ZrTi2CuN in P4/mmm by r2SCAN → density of electronic states at ε_F 0.50 per eV per atom
Cu3Au-type Pt3Zn by r2SCAN → density of electronic states at ε_F 0.91 per eV per atom